Computed values

Within hybrid DFT (HSE06), B replacing In in InAl₇N₈ (#8) (ordered alloy) is found to have a nearest-neighbour B–N distance, charge state +2 of 1.51 Å, a B dopant offset from the lattice site at q = +2 of 0.40 Å, a nearest-neighbour B–N distance, charge state 0 of 1.66 Å and a B dopant offset from the lattice site at q = 0 of 0.02 Å.
Within a collision-limit estimate on PBE0-D3(BJ) with Lindemann falloff, the gas-phase reaction SiI3N(C(CH3)(NCH(CH3)2))(CH(CH3)2) → SiI2N(C(CH3)(NCH(CH3)2))(CH(CH3)2) + I (remark: not checked against measurements) is found to have an upper bound on the rate constant as log10(k/s⁻¹), 300 °C, 100 Pa N₂ of -5.3.
the aqueous cleavage of the Ge-H bond of GeH(GeH3)2-H (a cluster model of germanium) by water (6 further explicit waters, in pure water, direct path with no adduct) was studied in ωB97M-V/SMD//B3LYP-D4 (remark: this method missed its lab check), where its electronic complexation energy (reactant complex minus separated reactants) equals -32.2 kJ mol⁻¹, its electronic energy of the transition state relative to the separated reactants (Ge-O forms, Ge-H breaks and H transfer) equals 149.4 kJ/mol and its product complex (PC) electronic energy relative to infinitely separated reactants equals -3.3 kJ mol⁻¹.
Within a collision-limit estimate on ωB97M(2)//PBE0-D3(BJ), the gas-phase reaction PH2Ph → PH2 + Ph (remark: not checked against measurements; a structure keeps a stray imaginary mode) is found to have a log10 of the upper limit to the high-pressure-limit rate constant (s⁻¹) at 200 °C of -20.8, a log10 of the upper limit to the high-pressure-limit rate constant (s⁻¹) at 300 °C of -14.0 and a log10 of the upper limit to the high-pressure-limit rate constant (s⁻¹) at 400 °C of -9.2.
Within r2SCAN+rVV10, the reaction Al-O + HF → Al-F + H-O of one molecule with one Al-O bond in amorphous Al2SiO5 (at one 1.8 Å bond picked as typical, with the attacked Al bonded to 4 O, and the leaving O to 3 Al at angles of 123° and 127° to the bond, in the product) (remark: a learned potential made the glass; other bonds change too; the molecule falls apart with no barrier; the attacked bond doesn't fully break) is found to have an atoms-in-molecules (AIM) charge on the Al undergoing attack of 2.53 e, an atoms-in-molecules (AIM) net charge of the leaving oxygen of -1.56 e, a Bader charge of the fluorine from the molecule of -0.90 e and a Bader charge q(H) of the transferred atom of 0.66 e.
Within r2SCAN-D4//ωB97X-D3(BJ), gaseous Os(OH) (name: hydroxoosmium) (remark: not checked against measurements; includes a large, rough spin-orbit shift) is found to have a vertical ionization potential of 8.42 eV.
Within HSE06 on r2SCAN+rVV10 geometries, a freestanding ZrO₂ membrane with (101) faces and 8 cation layers, derived from the polar oIII polymorph (Pca2_1) (polar axis [001], 3 × (O → NH) per side per 37 Å², surfaces named by the polarization before relaxation) (remark: not checked against measurements; the film left that phase as it relaxed, and what it became depends on the search; sensitive to the arrangement of H; the k-mesh can miss a band edge) is found to have an ionisation energy of the positively polarised face of 5.15 eV, an ionization potential (IP) of the negative polar face of 5.15 eV, an electron affinity of the positive polar surface of 0.92 eV, an electron affinity (EA) on the face with negative polarisation charge of 0.92 eV and a calculated energy band gap (counting any surface states) of 4.23 eV.
Within transition-state theory with Eckart tunneling on r2SCAN-D4//ωB97X-D3(BJ), the gas-phase protolysis Ni(CH2CHCH2)Cp + HCOOH → Ni(HCOO)Cp + CH3CHCH2 (remark: the same calculation in ωB97M-V missed its lab check on rates; needs a change of spin, so may be far slower) is found to have a common logarithm of the limiting high-pressure second-order rate constant in cm³/(molecule·s) at 100 °C via the triplet pathway of -19.3, a common logarithm of the limiting high-pressure second-order rate constant in cm³/(molecule·s) at 200 °C via the triplet pathway of -18.2, a common logarithm of the limiting high-pressure second-order rate constant in cm³/(molecule·s) at 300 °C via the triplet pathway of -17.4 and a common logarithm of the limiting high-pressure second-order rate constant in cm³/(molecule·s) at 400 °C via the triplet pathway of -16.8.
the reaction CH2C* → CH2* + C* on Mo(111) was studied in r2SCAN+rVV10//rev-vdW-DF2 (remark: the same calculation in rev-vdW-DF2 missed its lab check), where its energy barrier for the surface reaction from the adsorbed initial state equals 0.87 eV.
P42/nmc tetragonal Hf₀.₅Zr₀.₅O₂ containing 6.25% scandium and 6.25% tantalum on the metal sites (no applied stress, one SQS realization with cell contents Hf₁₄Zr₁₄Sc₂Ta₂O₆₄) was studied in r2SCAN+rVV10, where its effective coordination of Ta atoms equals 5.7, its mean interatomic distance from Ta to its bonded neighbors equals 2.004 Å, its effective coordination of O atoms equals 3.2 and its mean interatomic distance from O to its bonded neighbors equals 2.131 Å.
PtSi (Pnma) was studied in RPBE on rescaled r2SCAN geometries (remark: not checked against measurements), where its bulk Sharvin conductance per unit area in the [010] direction at 300 K equals 0.425 ×10¹⁵ S/m².
Within r2SCAN+rVV10, the reaction O-H* + (O)2BCl* → (O)3B* + HCl (later ligand exchange; following O-H* + BCl3 → O-BCl2* + HCl and then O-H* + O-BCl2* → (O)2BCl* + HCl; the grafted B is bonded to two O of the surface) on OH-terminated amorphous SiO₂ (4.1 OH/nm²) (periodic surface cell, 1.45 nm²) (remark: one patch of a glass that a learned potential made) is found to have a ΔZPE‡ from the initial state of the path of -0.12 eV.
The reaction O-H* + HfCl4 → O-HfCl3* + HCl at a full inhibitor layer of bis(dimethylamino)dimethylsilane (bound by SiMe2(NMe2)2 + H* → SiC4H12N* + C2H7N; 3.1 per nm²) on a-Ta₂O₅ with a surface OH coverage of 4.7 per nm² (simulation cell cross-section 1.27 nm²) was studied in r2SCAN+rVV10 (remark: an unconfirmed saddle; one patch of a glass that a learned potential made; the slab has a lower form), where its atoms-in-molecules (AIM) charge of the reacting O atom at the transition state equals -1.29 e, its atoms-in-molecules (AIM) charge of the reacting H atom at the transition state equals 0.46 e, its atoms-in-molecules (AIM) charge of the reacting Hf atom at the transition state equals 2.51 e and its atoms-in-molecules (AIM) charge of the reacting Cl atom at the transition state equals -0.49 e.
an additional H atom in a-Ti₄₂Si₈N₅₀ (average over structural models, each at its lowest-energy site) was studied in DFT (r2SCAN) (remark: a learned potential made the glass), where its distance from H to the nearest host atom equals 1.82 Å and its coordination number of H equals 3.
N₂ adsorbed at the bare (101) facet of anatase-phase TiO₂ (molecular adsorbate, areal density 0.86 nm⁻²) was studied in r2SCAN+rVV10, where its E_ads (negative for stable adsorption) equals -0.34 eV.
Within PBEsol on HSE06 geometries, Al on Hf's site in HfO2 (Pca21) (charge +1, spin 1, about C1 symmetry, nucleus: Hf with 7 O at 2.08 to 2.22 Å, 2.16 Å from the atom with the most spin) (remark: a lower, rearranged state exists; the electron may be partly the host's own) is found to have a Voronoi atomic spin population ρ of -0.011 electrons.